DFT (PBEsol) run on HgMn5Se2Te4 (P3m1) (remark: doubtful) finished: density of states within about 0.4 eV of the Fermi energy = 0.397 states/eV per atom, spin polarization near the Fermi level = -32.50 %
PBE+D3(BJ) run on monoclinic W2MoReSe8 (No. 6), under uniaxial strain of +2.4% in the [100] direction, other dimensions fixed finished: density of states within about 0.4 eV of the Fermi energy = 0.321 states/eV per atom, E_strained − E_unstrained = 7.001 meV/atom, uniaxial stress (+ tensile, − compressive) = 4.629 GPa
r2SCAN meta-GGA run on LiTiWO5 (Amm2) (remark: doubtful) finished: density of states within about 0.4 eV of the Fermi energy = 0.287 states/eV per atom
LAK run on trigonal PbGe3 (No. 156) finished: density of states within about 0.4 eV of the Fermi energy = 0.136 states/eV per atom
r2SCAN+rVV10 run on orthorhombic Ta3WSe8 (No. 44) (remark: doubtful) finished: density of states within about 0.4 eV of the Fermi energy = 0.528 states/eV per atom
rev-vdW-DF2 run on orthorhombic WTeO6 (No. 51) (remark: doubtful) finished: density of states within about 0.4 eV of the Fermi energy = 0.140 states/eV per atom
r2SCAN meta-GGA run on TiVO4 (I-4m2), started as Imm2 finished: density of states within about 0.4 eV of the Fermi energy = 0.419 states/eV per atom, spin polarization near the Fermi level = 98.71 %, largest atomic spin magnetic moment = 0.832 Bohr magnetons
rev-vdW-DF2 run on orthorhombic WTiMo2Te8 (No. 25), [100] axis strained uniaxially by +1.5% finished: density of states within about 0.4 eV of the Fermi energy = 0.436 states/eV per atom, E_strained − E_unstrained = 1.680 meV/atom, uniaxial stress (+ tensile, − compressive) = 1.458 GPa
revPBE run on Ta8C5 (R-3m) finished: density of states within about 0.4 eV of the Fermi energy = 0.442 states/eV per atom
DFT-LDA run on monoclinic BiVSe2Te2 (No. 10) finished: density of states within about 0.4 eV of the Fermi energy = 0.582 states/eV per atom, largest atomic spin magnetic moment = 0.733 Bohr magnetons
r2SCAN meta-GGA run on cubic Ni4In5Ga3 (No. 215) (remark: doubtful) finished: density of states within about 0.4 eV of the Fermi energy = 0.384 states/eV per atom
DFT (PBEsol) run on monoclinic VW3Ge2Si6 (No. 8), (100) plane strained biaxially by +2% finished: density of states within about 0.4 eV of the Fermi energy = 0.269 states/eV per atom, E_strained − E_unstrained = 14.99 meV/atom, ⟨σ_∥⟩ (tension positive) = 8.652 GPa
DFT-LDA run on trigonal MnPtSe2 (No. 164), at the lattice parameters of MnPtTe2 finished: density of states within about 0.4 eV of the Fermi energy = 0.754 states/eV per atom, largest atomic spin magnetic moment = 3.745 Bohr magnetons
LAK run on monoclinic BaNi2GeAs (No. 12), C2/m ordering, 56% unlike pairs finished: density of states within about 0.4 eV of the Fermi energy = 0.556 states/eV per atom
RPBE run on orthorhombic WCrO4 (No. 65), [001] axis strained uniaxially by +1.5% finished: density of states within about 0.4 eV of the Fermi energy = 0.197 states/eV per atom, largest atomic spin magnetic moment = 2.673 Bohr magnetons
DFT (PBE) run on La3MnBr3 (Pm-3m), spins alternating (001) planes finished: density of states within about 0.4 eV of the Fermi energy = 0.898 states/eV per atom, largest atomic spin magnetic moment = 3.061 Bohr magnetons, energy referenced to the solution from a ferromagnetic initial guess = -91.52 meV per Mn atom